DFT results

With rev-vdW-DF2, we obtain for hafnium(IV) selenide (R-3m, no. 166) a cell volume per atom of 26 Å^3/atom.
With HSE06, we obtain for YTiSi (P4/nmm) a cell volume per atom of 20 Å^3/atom.